First-principles data

BLYP predicts that a neutral P-on-Pb antisite in KPbP (P63mc) (24-atom cell, from the pure elements) (remark: doubtful: it includes the strain energy of another functional's geometry) has a defect formation energy of 0.52 eV.

BEEF-vdW gives a neutral V vacancy in Zr2V3Pt (P63/mmc) (36-atom cell, from the pure elements) (remark: doubtful: it includes the strain energy of another functional's geometry) a defect formation energy of 2.72 eV.

PET-OMat-S (machine-learned potential) predicts that a neutral Se vacancy in CrAsSe (Pca21) (24-atom cell, from the pure elements) has a defect formation energy of 2.62 eV.

mBEEF predicts that a neutral B vacancy (8-fold site) in ScRh3B4 (P63/m) (32-atom cell, from the pure elements) (remark: doubtful: it includes the strain energy of another functional's geometry) has a defect formation energy of 2.34 eV.

LDA gives a neutral O vacancy (site 3 of 3) in GeAl2O4 (Ama2) (42-atom cell, from the pure elements) (remark: doubtful: it includes the strain energy of another functional's geometry) a defect formation energy of 6.36 eV.

GAM predicts that neutral Mn_i in Mg14MnBi (P-6m2, hexagonal) (32-atom supercell, elemental reference states) (remark: doubtful: it includes the strain energy of another functional's geometry) has a defect formation energy of 2.96 eV.

HSE06 gives a neutral Si vacancy (10-fold site) in ZrTiGeSi3 (C2221) (36-atom cell, from the pure elements) (remark: doubtful: it includes the strain energy of another functional's geometry) a defect formation energy of 1.84 eV.

PET-OMAD-S (machine-learned potential) predicts that neutral In_Nb (site 5 of 5) in Nb12InSb3 (Pmmm, orthorhombic) (32-atom supercell, elemental reference states) has a defect formation energy of 1.28 eV.